First-principles data

formula, space group, theory, volume [Å³ per atom]
Au2In3Al, Cmmm, AM05, 22.0